{"compound": "β-Al0.25Ga1.75O3/β-Al0.5In0.25Ga1.25O3 on β-Al0.25Ga1.75O3(010)", "method": "a dielectric-dependent hybrid + SOC", "remark": "this method failed a lab check: barrier for holes", "hole barrier from the first layer into the second [eV]": -0.098}
{"compound": "scandium antimonide/gallium antimonide (110) interface", "method": "r²SCAN with HSE06 band edges", "remark": "this method failed its lab check", "electron barrier [eV]": 0.39, "hole barrier [eV]": 0.14}
{"compound": "La3Co on amorphous HfO2", "method": "r2SCAN", "remark": "a learned potential made the glass; this method failed a lab check: effective work function on HfO₂", "effective work function [eV]": 3.222}
{"compound": "junction between In0.125Al0.1875Ga0.6875As0.125P0.875 and Al0.6875Ga0.3125P on a (001) GaAs substrate", "method": "HSE06 + SOC", "electron barrier from the first layer into the second [eV]": -0.303, "hole barrier from the first layer into the second [eV]": 0.291, "theoretical first layer's gap [eV]": 1.851, "theoretical second layer's gap [eV]": 1.838}